Simulation summary

Within r2SCAN+rVV10, an unsupported 8-cation-layer (011) slab cleaved from ferroelectric o-ZrO2 (Pca21) (38 Å² surface cell, each face with 1 O replaced at 2 Cl per O, polar along [001], faces identified by polarization as cut) (remark: not checked against measurements; the film left that phase as it relaxed, and what it became depends on the search) is found to have an interlayer relaxation between cation layers 1 and 2 relative to the bulk (numbered from the positive polar surface) of -14.9 %, an interlayer relaxation between cation layers 2 and 3 relative to the bulk (numbered from the positive polar surface) of 9.7 %, an interlayer relaxation between cation layers 3 and 4 relative to the bulk (numbered from the positive polar surface) of -4.4 %, an interlayer relaxation between cation layers 4 and 5 relative to the bulk (numbered from the positive polar surface) of 4.3 %, an interlayer relaxation between cation layers 5 and 6 relative to the bulk (numbered from the positive polar surface) of -4.4 % and an interlayer relaxation between cation layers 6 and 7 relative to the bulk (numbered from the positive polar surface) of 9.6 %. Within r2SCAN+rVV10, an unsupported 5-cation-layer (111) slab cleaved from ferroelectric o-HfO2 (Pca21) (clean slab at -3% equibiaxial strain, polar axis along [001], surfaces named for the initial (as-cut) polarization direction) (remark: this method missed its lab check; the film left that phase as it relaxed, and what it became depends on the search) is found to have an interlayer relaxation between cation layers 1 and 2 relative to the bulk (numbered from the positive polar surface) of -1.3 %, an interlayer relaxation between cation layers 2 and 3 relative to the bulk (numbered from the positive polar surface) of 0.9 %, an interlayer relaxation between cation layers 3 and 4 relative to the bulk (numbered from the positive polar surface) of 0.9 % and an interlayer relaxation between cation layers 4 and 5 relative to the bulk (numbered from the positive polar surface) of -1.3 %. Within r2SCAN+rVV10, an unsupported 12-cation-layer (011) slab cleaved from ferroelectric o-Hf0.5Zr0.5O2 (Pca21) (polar axis: c, ordering: alternate Hf and Zr planes, adsorbates: none, face labels: by as-cut polarization) (remark: this method missed its lab check; the film left that phase as it relaxed, and what it became depends on the search) is found to have an interlayer relaxation between cation layers 1 and 2 relative to the bulk (numbered from the positive polar surface) of -36.0 %, an interlayer relaxation between cation layers 2 and 3 relative to the bulk (numbered from the positive polar surface) of 38.8 %, an interlayer relaxation between cation layers 3 and 4 relative to the bulk (numbered from the positive polar surface) of -27.0 %, an interlayer relaxation between cation layers 4 and 5 relative to the bulk (numbered from the positive polar surface) of 31.3 %, an interlayer relaxation between cation layers 5 and 6 relative to the bulk (numbered from the positive polar surface) of -24.0 % and an interlayer relaxation between cation layers 6 and 7 relative to the bulk (numbered from the positive polar surface) of 29.6 %. Within r2SCAN+rVV10, an unsupported (001) thin film of I41/amd anatase TiO2 with a thickness of 4 metal-atom layers (clean slab) (remark: this method missed its lab check) is found to have a deviation of the cation interplanar spacing d_1,2 from its bulk value (planes indexed from the surface, averaged over the two film surfaces) of -2.8 % and a deviation of the cation interplanar spacing d_2,3 from its bulk value (planes indexed from the surface, averaged over the two film surfaces) of 1.0 %. a substrate-free SnO2 film (tetragonal rutile, P42/mnm) with (101) orientation and 5 layers of cations (clean slab) was studied in r2SCAN+rVV10 (remark: this method missed its lab check), where its deviation of the cation interplanar spacing d_1,2 from its bulk value (planes indexed from the surface, averaged over the two film surfaces) equals -1.7 % and its deviation of the cation interplanar spacing d_2,3 from its bulk value (planes indexed from the surface, averaged over the two film surfaces) equals 0.3 %. a substrate-free film of 9 cation planes cut parallel to (100) from a halite-type GaN crystal (Fm-3m) (clean slab) was studied in r2SCAN+rVV10 (remark: this method missed its lab check), where its deviation of the cation interplanar spacing d_1,2 from its bulk value (planes indexed from the surface, averaged over the two film surfaces) equals -2.6 %, its deviation of the cation interplanar spacing d_2,3 from its bulk value (planes indexed from the surface, averaged over the two film surfaces) equals 0.4 %, its deviation of the cation interplanar spacing d_3,4 from its bulk value (planes indexed from the surface, averaged over the two film surfaces) equals -0.1 % and its deviation of the cation interplanar spacing d_4,5 from its bulk value (planes indexed from the surface, averaged over the two film surfaces) equals 0.0 %. a free-standing (-201) film of 6 cation layers cut from β (C2/m) Ga2O3 (indexed on a 12.2 × 3.0 × 5.8 Å cell, 2×1 cell, with 2 HF taken up on each face per 45 Å² cell) was studied in r2SCAN+rVV10 (remark: not checked against measurements), where its deviation of the cation interplanar spacing d_1,2 from its bulk value (planes indexed from the surface, averaged over the two film surfaces) equals 5.5 %, its deviation of the cation interplanar spacing d_2,3 from its bulk value (planes indexed from the surface, averaged over the two film surfaces) equals -1.0 % and its deviation of the cation interplanar spacing d_3,4 from its bulk value (planes indexed from the surface, averaged over the two film surfaces) equals 1.0 %.